DFT results

- orthorhombic CaTiO₃: DFT-HSE06 magnetic moment per atom 0.00 μ_B/atom
- triclinic NiVO₃ (P1̄): r²SCAN+U spin-phonon shift Δωs-ph at q = 0 25 1/cm, wavenumber of the softest optical mode at Γ across the two spin configurations 183 1/cm